First-principles data

Calculations on BiLiO₃ (R3̄) with r2SCAN yield a formation energy of -1.3 eV per atom.
With HSE06, we obtain for FeLi₃F₆ (R3) a formation energy of -2.9 eV per atom.
With r2SCAN, we obtain for WCs₆O₆ (R3̄) a formation energy of -1.8 eV per atom.
With r²SCAN+rVV10, we obtain for CrGa₂S₄ (C2/m) a formation energy of -0.8 eV per atom.
With r²SCAN+rVV10, we obtain for Sr₂NCl (R3̄m) a formation energy of -1.8 eV per atom.
Calculations on Pt₃CaSi₂ (C2/m) with r2SCAN yield a formation energy of -1.0 eV per atom.
With r²SCAN+rVV10, we obtain for Na3AlSb2 (Ibam) a formation energy of -0.5 eV per atom.
Calculations on ZrTe₃ (P2₁/m) with r²SCAN+rVV10 yield a formation energy of -0.8 eV per atom.
With r2SCAN, we obtain for BiRhTh (F4̄3m) a formation energy of -1.0 eV per atom.
Calculations on AuBeF₃ (I2₁2₁2₁) with r2SCAN yield a formation energy of -2.3 eV per atom.
With r2SCAN, we obtain for Al₄Ga₂O₉ (P3̄c1) a formation energy of -2.9 eV per atom.
Calculations on BiSbO3 (P21/m) with r²SCAN+rVV10 yield a formation energy of -1.4 eV per atom.
Calculations on TiGeO₄ (P2₁2₁2) with r2SCAN yield a formation energy of -2.5 eV per atom.
With r²SCAN+D4, we obtain for MoTeSe (P3̄m1) a formation energy of -0.5 eV per atom.
With r2SCAN, we obtain for Li2SeCl6 (P-31m) a formation energy of -1.1 eV per atom.
Calculations on ReRbO₂Cl₄ (Cm) (spin polarisation off) with r²SCAN+rVV10 yield a formation energy of -1.5 eV per atom.